formula	system	theory	remark	result
CH2CNH* dissociation to CH2CN* + H* on Si-terminated IrSi(011) (cell axes ordered b < a < c)	-	RPBE//rev-vdW-DF2	not checked against measurements	ΔE_rxn (species adsorbed separately) 0.28 eV
polar Pca2₁ Hf0.5Zr0.5O2 with cation-site Ta and anion-site N fractions of 3.12% and 1.56% respectively	at zero stress, single quasirandom Zr16Hf15TaO63N supercell without domain walls, tensor axes: 1 long axis, 3 along P (P = 0 in fluorite)	DFT (LDA)	not checked against measurements	piezoelectric constant e33 -1.56 C/m²; piezoelectric constant e31 -1.30 C/m²; piezoelectric constant e32 -1.54 C/m²; piezoelectric constant e15 -0.20 C/m²; piezoelectric constant e24 0.77 C/m²